Simulation summary

compound  space group  theory  calculated E_g [eV]
Sr3Th2HfP6  C2/m  HSE  0.53